Simulation summary

Task: estimate the MS-B86bl result for niobium-site molybdenum (Mo(Nb)) in trigonal Ta4NbCN4 [P3m1] (1 in 4).
Answer: density of states within about 0.4 eV of the Fermi level 0.281 states/eV per atom

Q: What does optPBE-vdW give for hexagonal MoPt3Ni3 [P63/m]?
A: The density of states within about 0.4 eV of the Fermi level is 0.997 states/eV per atom.

Task: estimate the r²SCAN result for monoclinic Zr2NiGeSi [C2/m].
Answer: density of states within about 0.4 eV of the Fermi level 0.509 states/eV per atom

Q: What does HISS give for neutral zinc on the titanium site (Zn(Ti)) in tetragonal TiCu3Zn4 [P4/mmm] (32-atom cell)?
A: The density of states within about 0.4 eV of the Fermi level is 0.291 states/eV per atom.

Task: estimate the r²SCAN result for cobalt-site magnesium (Mg(Co)) in Heusler FeCo2Ge [Fm-3m] (6.25% Mg).
Answer: density of states within about 0.4 eV of the Fermi level 0.315 states/eV per atom, spin polarisation near the Fermi level -5.57 %, net spin moment of the cell 46.99 μB and largest spin moment on one atom 3.175 μB

Task: estimate the r²SCAN+rVV10 result for rhombohedral Hf2ZrFe9 [R-3m].
Answer: density of states within about 0.4 eV of the Fermi level 0.491 states/eV per atom, spin polarisation near the Fermi level -17.24 % and largest spin moment on one atom 2.605 μB

Q: What does HSE06 give for monoclinic AgPtAu2Al4 [P21]?
A: The density of states within about 0.4 eV of the Fermi level is 0.140 states/eV per atom.

Task: estimate the r²SCAN result for hafnium-site cadmium (Cd(Hf)) (4-fold site) in tetragonal Hf3Si2 [P4/mbm] (16.7% Cd).
Answer: density of states within about 0.4 eV of the Fermi level 0.383 states/eV per atom